Simulation summary

Within DFT-r2SCAN, F trapped at a vacancy of C in TaC (Fm-3m) (F next to 6 Ta and 12 C) is found to have a shortest F-Ta interatomic distance of 2.45 angstrom, a shortest F-C interatomic distance of 3.14 angstrom and an off-center displacement of F from the vacancy at the nearest ideal C site of 0.00 angstrom.